According to DFT (r2SCAN), zinc-blende InP (F-43m) has a highest phonon frequency ν<sub>max</sub> of 10.4 THz, a directionally averaged slow transverse sound velocity of 2.57 km s⁻¹, an orientation-averaged fast shear wave velocity of 3.00 km s⁻¹ and a directionally averaged longitudinal sound velocity of 5.02 km s⁻¹.

At the HSE06 (partly with r2SCAN force constants) level, zinc-blende AlP (F-43m) shows a highest phonon frequency ν<sub>max</sub> of 15.1 THz, a directionally averaged slow transverse sound velocity of 4.43 km s⁻¹, an orientation-averaged fast shear wave velocity of 5.14 km s⁻¹ and a directionally averaged longitudinal sound velocity of 8.32 km s⁻¹.

At the PBEsol (partly with r2SCAN force constants) level, wurtzite GaN (P6<sub>3</sub>mc) shows a highest phonon frequency ν<sub>max</sub> of 21.3 THz, a directionally averaged slow transverse sound velocity of 3.94 km s⁻¹, an orientation-averaged fast shear wave velocity of 4.24 km s⁻¹ and a directionally averaged longitudinal sound velocity of 7.46 km s⁻¹.